LDA predicts that Ru₂CaBaO₆ (P4/mmm) (external pressure of 10 GPa) has a theoretical band gap of 0.0 eV.
PBEsol gives HgMgSeTe (Pmm2) a theoretical band gap of 0.4 eV.
PBEsol predicts that HfTi2O6 (C2) (+3% shear strain between [010] and [100]) has a theoretical band gap of 3.8 eV.
HSE06@PBE predicts that BaC₂ (I4/mmm) (at the lattice parameters of SrC₂) has a theoretical band gap of 1.8 eV.